DFT results

When Bi$_2$Ge$_2$Te$_2$Se$_3$ (P$\bar{3}$m1) is calculated with vdW-DF3-opt2, the energy of formation is -0.25 eV/atom. When ScAuTe$_3$ (P2$_1$/m) is calculated with r2SCAN+rVV10, the energy of formation is -0.65 eV/atom. We ran DFT-r2SCAN on Mo$_2$Nb$_2$BaK$_3$O$_{12}$ (Fdd2) and found that its energy of formation is -2.61 eV/atom. We ran DFT-HSE06 on PbNiO3 (R3c) and found that its energy of formation is -1.05 eV/atom.